First-principles data

| compound | case | functional | shortest bond length from Te to the ligand's phenolic O [Å] | longest bond length from Te to the ligand's phenolic O [Å] | smallest Te–O bond length to a hydroxido ligand [Å] | longest Te–O(hydroxide) bond length [Å] |
|---|---|---|---|---|---|---|
| aqueous [Te(C6H4O2)(OH)2] | seesaw, singlet, ligand bound by 2 phenolic O; ligand, in any protonation state: catecholate | B3LYP-D4/C-PCM with no outer waters | 2.011 | 2.120 | 1.975 | 2.018 |